According to vdW-DF-cx, the (11-20) CdHgSSe surface (P3m1) (8.6 Å thick) has an ionization energy of 5.8 eV.
According to PW91, the (10-10) Rb2SnF6 surface (P-3m1) (10.7 Å thick) has an E_vac − E_CBM of 2.4 eV.
At the PBEsol level, a 2D form of CrI3 shows a heat of formation of -0.6 eV atom⁻¹.
At the PBEsol level, HfZrN2 (P4/mmm) shows a speed of sound (shear waves, polycrystal) of 3.968 km/s and a ΘD (elastic) of 580.0 K.
At the PBE level, a 2D form of MoSeTe shows a lattice parameter a of 3.440 Å and a thickness excluding van der Waals radii of 3.487 Å.
At the PBEsol level, the (1 0 1) PtCuAl4 surface (P4/mmm) (6.7 Å thick) shows an E_surf of 1.3 J/m2.
At the PBE+D3(BJ) level, Nb2SeS3Br4 (Cm) shows a me* of 1.29 m₀.
According to MACE-MPA-0+D3(BJ) (machine-learned potential), YBiSbO4Br (I4/mmm) has a heat of formation of -2.3 eV atom⁻¹.
According to PBEsol, Pd2Al3 (C2/m) (ε_biaxial = -1.5%, strain plane (11-20)) has a lattice parameter a of 7.166 Å, a unit-cell parameter b of 4.245 Å and a unit cell dimension c of 5.086 Å.
At the LDA+U level, a neutral P-on-Cu antisite (PCu) in MgCuP (Pnma) (24-atom host supercell) shows a theoretical energy gap between occupied and unoccupied states of 0.000 eV.
According to PW91, W2MoGe6 (C222) has a heat of formation of 0.1 eV atom⁻¹.
At the PBEsol level, a Bi atom occupying a Sb lattice site (BiSb) in anti-Th3P4-type La4Sb3 (1 out of 12) shows a density of states N(E) averaged over approximately EF ± 0.4 eV of 0.913 states/eV per atom.
At the PBE level, the (0 1 0) TaW surface (Cmmm) (11.6 Å thick) shows a work function of 4.8 eV.
According to PBEsol, the (10-10) AuCuSb2 surface (P-3m1) (3.7 Å thick) has a work function of 4.1 eV.
According to PBEsol, neutral interstitial H (H_i) in Au3Ag (C2/m) (36-atom host supercell) has a largest displacement magnitude among host-lattice atoms of 0.121 Å.
According to PBE, the (0 1 0) Au2O3 surface (Fdd2) (12.8 Å thick) has an E_vac − E_CBM of 6.3 eV.
According to PET-OMat-S (machine-learned potential), the (0 1 0) Na2CdSnSe4 surface (C2/m) (4.0 Å thick) has an E_surf of 0.1 J/m2.
According to r2SCAN, a Si atom occupying an Al lattice site (SiAl) in CoNi3Al4 (Im-3m) (1 out of 16) has a density of states N(E) averaged over approximately EF ± 0.4 eV of 0.362 states/eV per atom, a spin polarization near the Fermi level of -13.02 %, a cell spin magnetic moment of 6.044 μB and a largest single-site spin moment (m_max) of 1.200 μB.
At the HSE06 level, baddeleyite-type TiO2 (P21/c) shows a theoretical band gap of 3.8 eV. Experiment gives TiO2 (TiO2(B)) a band gap of 3.0 eV (n-type).
At the r²SCAN+rVV10 level, Pb substituting for Ga in AgGaTe2 (I-42d) (1 in 8) (remark: doubtful) shows a cell spin magnetic moment of 0.500 μB and a largest single-site spin moment (m_max) of 0.046 μB.
According to HSE06@PBE, S substituting for I in Cs2FI (P4/mbm) (1 in 8) has a theoretical widest band gap in the vicinity of the Fermi level of 2.144 eV, a theoretical energy gap between occupied and unoccupied states of 1.917 eV, a cell spin magnetic moment of 1 μB and a largest single-site spin moment (m_max) of 0.419 μB.
According to WC, YIn3As2Br6 (Fmmm) has a volume per atom of 30 A^3/atom.
According to SevenNet-l3i5 (machine-learned potential), Cd2Mg5Zn3Te10 (Pm) has a volume per atom of 33 A^3/atom.
According to HSE06, the (11-20) Ga2AlAs3 surface (P3m1) (8.1 Å thick) has a theoretical band gap of 1.8 eV.
According to PBE, the (100) surface of NiFe (C2/m) (4.1 Å film) has a density of states N(E) averaged over approximately EF ± 0.2 eV of 1.098 states/eV per atom, a spin polarization near the Fermi level of -69.10 % and a largest single-site spin moment (m_max) of 2.775 μB.
At the r²SCAN+rVV10 level, a neutral Se vacancy (site 1 of 5) in Mg4CdSe5 (Cm) (30-atom cell, from the pure elements) (remark: doubtful: it includes the strain energy of another functional's geometry) shows a formation energy of 3.9 eV.
According to PBE+rVV10L, RuCuAl4 (P4/nmm) (remark: doubtful: it includes the strain energy of another functional's geometry) has a heat of formation of -0.2 eV atom⁻¹.
According to PBE+D3(BJ), a 2D form of 3R-InSe (thickness of 2 layers) has an ionization energy of 5.6 eV.
At the PBE level, the (1 0 0) HfZr4O10 surface (I4/m) (8.0 Å thick) (remark: doubtful: it includes the strain energy of another functional's geometry) shows an E_surf of 2.7 J/m2.
At the PBE level, the (11-20) Al2PAs surface (P3m1) (5.9 Å thick) shows a theoretical band gap of 1.1 eV.
According to PBEsol, Cs2PbSnCl6 (P4/mmm) (remark: doubtful: it includes the strain energy of another functional's geometry) has a heat of formation of -1.5 eV atom⁻¹.
At the MS2 level, the (11-20) surface of ZrTaCN (R3m) (4.8 Å film) (remark: doubtful: it includes the strain energy of another functional's geometry) shows an E_surf of 3.2 J/m2.